DFT results

| Crystal | System | Theory | Remark | Result |
|---|---|---|---|---|
| bare amorphous HfO2 | tetrakis(tert-butoxo)hafnium adsorbed, 1.19 nm² cell, gas at 10 Pa | transition-state theory on optB88-vdW//r2SCAN+rVV10 | not checked against measurements; crowded by its periodic images; one patch of a glass that a learned potential made | log10 of the equilibrium fractional coverage by the intact molecule at 250 °C, ignoring reactions 0.0 |
| bare TiN(100) slab | reaction MoO2(acac)2 → C10H13MoO6* + H* (by C-H scission, on the surface's metal atoms; MoO2(acac)2 = bis(acetylacetonato)dioxomolybdenum) at a full inhibitor layer of butanethiol (bound by BuSH → C4H9S* + ½ H2; 5.6 per nm²), A = 1.78 nm², P = 10 Pa | transition-state theory on rev-vdW-DF2//r2SCAN+rVV10 | not checked against measurements; from a constrained structure, not a true saddle; the reference layer relaxed to a lower form; with estimated vibrations | log10 of the reactive sticking probability at 250 °C -45.3 |